Calculated properties

compound & space group & case & method & remark & result \\
\hline
ZnAuAlTe$_4$ (zinc gold aluminum telluride) & I$\bar{4}$, No. 82 & - & DFT-LDA & - & density of states within about 0.2 eV of the Fermi level 0.783 states/eV per atom \\
CaMgTi4O10 & Amm2 & - & DFT (PBEsol) & - & volume 14 Å³ per atom \\
Ir$_3$CuAl$_6$ intermetallic & P3m1, No. 156 & - & r2SCAN meta-GGA & - & calculated band gap 0.0 eV \\
HfFe$_2$Al intermetallic & Fm$\bar{3}$m, No. 225 & +2% uniaxial strain along [110] & r2SCAN meta-GGA & - & density of states within about 0.2 eV of the Fermi level 0.980 states/eV per atom; mean Fermi velocity 2.386 10⁵ m/s; spin polarisation near the Fermi level -46.56 %; largest spin moment on one atom 2.336 μB; energy relative to the unstrained cell -2.863 meV/atom; uniaxial stress, positive in tension -0.112 GPa \\
TiWMn$_4$ intermetallic & F$\bar{4}$3m, No. 216 & - & MACE-MPA-0 (machine-learned potential) & without LO-TO splitting & highest zone-center phonon 283 cm⁻¹ \\
Ag2IrI6 & R-3 & - & r2SCAN+D3(BJ) & - & density of states within about 0.2 eV of the Fermi level 0.961 states/eV per atom; shear modulus (Hill average) 7.28 GPa; Young's modulus (Hill average) 19.63 GPa; elastic constant C11 45.41 GPa; elastic constant C12 27.53 GPa; elastic constant C13 11.47 GPa \\
VAgZn$_6$ intermetallic & P4/mmm, No. 123 & - & BEEF-vdW & - & volume 15 Å³ per atom \\
PbGe2SeTe2 & I4/mmm & - & MACE-MPA-0 (machine-learned potential) & - & volume 28 Å³ per atom \\
Li$_2$SiWO$_6$ & R3, No. 146 & - & r2SCAN meta-GGA & - & shear modulus (Hill average) 53.28 GPa; Young's modulus (Hill average) 137.6 GPa; elastic constant C11 303.4 GPa; elastic constant C12 132.1 GPa; elastic constant C13 22.14 GPa \\
CaNiO$_3$ (calcium nickel oxide) & Pm$\bar{3}$m, No. 221 & - & MACE-MPA-0 (machine-learned potential) & - & shear modulus (Hill average) 40.90 GPa; Young's modulus (Hill average) 107.9 GPa; elastic constant C11 165.1 GPa; elastic constant C12 66.17 GPa; elastic constant C44 36.01 GPa; Poisson's ratio (Hill average) 0.319 \\
In5N3PAs & R3m & - & r2SCAN meta-GGA & doubtful & density of states within about 0.2 eV of the Fermi level 0.061 states/eV per atom \\
Cs$_2$Li$_2$RhO$_4$ (cesium lithium rhodium oxide) & Immm, No. 71 & - & DFT (PBEsol) & - & volume 16 Å³ per atom \\
C$_{24}$H$_{56}$BiI$_9$N$_4$ & P$\bar{1}$, No. 2 & - & DFT (PBEsol) & doubtful: the cell isn't fully relaxed & hole mass (harmonic mean over directions) 3.285 m_e \\
FrAgSnCl2F4 & C2 & +1.6% biaxial strain in the (001) plane & PET-MAD-S 1.6 (machine-learned potential) & - & volume 26 Å³ per atom \\
VOCl & - & two-dimensional (2D) nanosheet, +4.8% biaxial strain in its plane & DFT-LDA & - & work function 5.6 eV \\
NiGe & F-43m & - & RPA@r2SCAN & - & formation energy 0.5 eV per atom \\